According to PW6B95-D3(BJ)//ωB97X-D3(BJ), the gas-phase reaction Hf(CH3)2Cp2 + SiH(OSiH3)3 → Hf(Si(OSiH3)3)(CH3)Cp2 + CH4 (second reactant: a molecular model of a hydride; surface modeled: silica) (remark: not checked against measurements) has a ΔH of reaction at 298 K of -44.1 kJ mol⁻¹.

According to CCSD(T)//PBE0-D3(BJ), the gas-phase reaction Si(NHiPr)(OMe)3 → Si(NH2)(OMe)3 + propene (remark: not checked against measurements) has an enthalpy change of the reaction at 298 K of 66.2 kJ mol⁻¹.

At the ωB97M-V//PBE0-D3(BJ) level, the gas-phase reaction Ti(OiPr)4 + SiH4 → TiH(OiPr)3 + SiH3(OiPr) (remark: not checked against measurements) shows an enthalpy change of the reaction at 298 K of 63.0 kJ mol⁻¹, a reaction free energy at 298 K and 1 bar of 44 kJ mol⁻¹, a reaction free energy at 500 K and 1 bar of 31 kJ mol⁻¹ and a reaction free energy at 700 K and 1 bar of 16 kJ mol⁻¹.

At the PW6B95-D3(BJ)//ωB97X-D3(BJ) level, the gas-phase reaction CoCp(CO) + SiH3NHSiH3 → CoH(N(SiH3)2)Cp(CO) (second reactant: a molecular model of an imide bridge; surface modeled: silicon nitride) (remark: not checked against measurements) shows a ΔH of reaction at 298 K of 34.9 kJ mol⁻¹.

At the ωB97M-V//ωB97X-D3(BJ) level, the gas-phase oxidative addition RhCl(PF3) + CH4 → RhH(CH3)Cl(PF3) (remark: this method missed its lab check on transition metals' reaction enthalpies) shows a ΔH of reaction at 298 K of -41.8 kJ mol⁻¹, a free enthalpy of reaction Δ_rG at 100 °C and 1 bar of 10.1 kJ mol⁻¹, a free enthalpy of reaction Δ_rG at 200 °C and 1 bar of 24.1 kJ mol⁻¹, a free enthalpy of reaction Δ_rG at 300 °C and 1 bar of 37.8 kJ mol⁻¹ and a free enthalpy of reaction Δ_rG at 400 °C and 1 bar of 51.4 kJ mol⁻¹.

At the PW6B95-D3(BJ)//ωB97X-D3(BJ) level, the gas-phase protolysis Ru(EtCp)2 + HCl → Ru(EtCp)Cl + EtCpH (EtCpH: 1-ethylcyclopentadiene) (remark: the same calculation in ωB97M-V missed its lab check on transition metals' reaction enthalpies) shows a ΔH of reaction at 298 K of 191.3 kJ mol⁻¹.

At the CCSD(T)//ωB97X-D3(BJ) level, the gas-phase reaction SiCl3(CH2CH2CH3) + Si(NH2)4 → SiCl2(NH2)(CH2CH2CH3) + SiCl(NH2)3 (second reactant: a molecular model of an amino group; surface modeled: silicon nitride) (remark: not checked against measurements) shows a ΔH of reaction at 298 K of -13.0 kJ mol⁻¹.

At the ωB97M-V//PBE0-D3(BJ) level, the gas-phase reaction BH2(OH) → BH + H2O (remark: not checked against measurements) shows an enthalpy change of the reaction at 298 K of 487.9 kJ mol⁻¹, a reaction free energy at 298 K and 1 bar of 449 kJ mol⁻¹, a reaction free energy at 500 K and 1 bar of 422 kJ mol⁻¹ and a reaction free energy at 700 K and 1 bar of 395 kJ mol⁻¹.

According to ωB97M-V//PBE0-D3(BJ), the gas-phase reaction CH2CHCHCHCCH → CHCCHCHCCH + H2 (remark: not checked against measurements) has a molar reaction enthalpy at 298 K of 188.0 kJ mol⁻¹.

At the r2SCAN-D4//PBE0-D3(BJ) level, the gas-phase reaction AlH2F → AlH + HF (remark: not checked against measurements) shows an enthalpy change of the reaction at 298 K of 321.4 kJ mol⁻¹.

At the PBE0-D3(BJ) level, the gas-phase reaction Sr(C5Me5)2 + NH3 → Sr(C5Me5)(NH2) + C5Me5H (remark: not checked against measurements) shows an enthalpy change of the reaction at 298 K of 135.4 kJ mol⁻¹ and an entropy change of the reaction at 298 K and 1 bar of 59 J/(mol K).

At the ωB97M-V//PBE0-D3(BJ) level, the gas-phase reaction Ti(OiPr)4 + HF → TiF(OiPr)3 + iPrOH (remark: not checked against measurements) shows an enthalpy change of the reaction at 298 K of -43.9 kJ mol⁻¹, a reaction free energy at 298 K and 1 bar of -53 kJ mol⁻¹, a reaction free energy at 500 K and 1 bar of -62 kJ mol⁻¹ and a reaction free energy at 700 K and 1 bar of -71 kJ mol⁻¹.

According to ωB97M-V//ωB97X-D3(BJ), the homogeneous gas-phase silylation step TiI4 + SiHCl3 → Ti(SiCl3)I3 + HI (remark: not checked against measurements) has a ΔH of reaction at 298 K of 132.3 kJ mol⁻¹, a free enthalpy of reaction Δ_rG at 100 °C and 1 bar of 137.1 kJ mol⁻¹, a free enthalpy of reaction Δ_rG at 200 °C and 1 bar of 139.1 kJ mol⁻¹, a free enthalpy of reaction Δ_rG at 300 °C and 1 bar of 141.1 kJ mol⁻¹ and a free enthalpy of reaction Δ_rG at 400 °C and 1 bar of 143.2 kJ mol⁻¹.

According to PBE0-D3(BJ), the gas-phase reaction SnH3(NEt2) → SnH2 + HNEt2 (remark: not checked against measurements) has an enthalpy change of the reaction at 298 K of 63.4 kJ mol⁻¹ and an entropy change of the reaction at 298 K and 1 bar of 153 J/(mol K).

At the ωB97M-V//ωB97X-D3(BJ) (ωB97X-V for some structures) level, the gas-phase abstraction Ni(dmap)2 + OH → Ni(CH3N(CH3)CHCH(CH3)O)(dmap) + H2O (dmap: 1-dimethylamino-2-propoxide) (remark: this method missed its lab check on transition metals' reaction enthalpies; spin-contaminated) shows a ΔH of reaction at 298 K of -100.4 kJ mol⁻¹, a free enthalpy of reaction Δ_rG at 100 °C and 1 bar of -116.8 kJ mol⁻¹, a free enthalpy of reaction Δ_rG at 200 °C and 1 bar of -120.6 kJ mol⁻¹, a free enthalpy of reaction Δ_rG at 300 °C and 1 bar of -124.5 kJ mol⁻¹ and a free enthalpy of reaction Δ_rG at 400 °C and 1 bar of -128.2 kJ mol⁻¹.

According to PW6B95-D3(BJ)//ωB97X-D3(BJ), the homogeneous gas-phase silylation step RhH(CO)4 + Si2H6 → Rh(SiH3)(CO)4 + SiH4 (remark: not checked against measurements) has a ΔH of reaction at 298 K of -42.6 kJ mol⁻¹.

According to PBE0-D3(BJ)//ωB97X-D3(BJ), the abstraction SiCl4(g) + CH3(g) → SiCl3(g) + CH3Cl(g) has a ΔH of reaction at 298 K of 95.6 kJ mol⁻¹.

At the CCSD(T)//ωB97X-D3(BJ) level, InF3 + N2H4 → In(NH2NH)F2 + HF (gas-phase protonolysis) shows a ΔH of reaction at 298 K of 24.6 kJ mol⁻¹.

According to PBE0-D3(BJ)//ωB97X-D3(BJ), the gas-phase ligand exchange TiF4 + AlI3 → TiF3I + AlFI2 (remark: not checked against measurements) has a ΔH of reaction at 298 K of 13.3 kJ mol⁻¹.

At the ωB97M(2)//PBE0-D3(BJ) level, the gas-phase reaction InEt2(hmds) → InHEt(hmds) + C2H4 (hmds: bis(trimethylsilyl)amido) (remark: not checked against measurements) shows an enthalpy change of the reaction at 298 K of 109.4 kJ mol⁻¹.

According to rev-vdW-DF2//PBE0-D3(BJ), the gas-phase reaction CH3NH2 → CH3 + NH2 has a molar reaction enthalpy at 298 K of 356.5 kJ mol⁻¹.

At the ωB97M(2)//PBE0-D3(BJ) level, the gas-phase reaction Nb(NMe2)5 + H2 → NbH(NMe2)4 + HNMe2 (remark: not checked against measurements) shows an enthalpy change of the reaction at 298 K of 57.8 kJ mol⁻¹.

At the r2SCAN-D4//PBE0-D3(BJ) level, the gas-phase reaction Al(hfac)Cl2 → Al(CF3C(O)CHCO)Cl2 + CF3 (hfac: hexafluoroacetylacetonate) (remark: not checked against measurements) shows a molar reaction enthalpy at 298 K of 365.2 kJ mol⁻¹.

At the PBE0-D3(BJ) level, the gas-phase reaction Sc(N(CH3)2)3 → Sc(N(CH3)2)2(CH3N) + CH3 (remark: not checked against measurements) shows a molar reaction enthalpy at 298 K of 328.1 kJ mol⁻¹ and a Δ_rS(298 K, 1 bar) of 188 J/(mol K).